hexagonal La2O3 in P-3m1, Co on La's site, charge +2, spin 3, about Cs symmetry, nucleus: Co with 4 O at 1.79 to 1.84 Å, part of the defect and with the most spin / DD-PBE0 on HSE06 geometries (remark: transition-metal guests' couplings missed their lab check; a lower, rearranged state exists; the orbital term is left out, and may be large) / A<sub>iso</sub>(⁵⁹Co) -118 MHz / axial hyperfine interaction constant b for Co-59 (A∥ = a + 2b) -2.21 MHz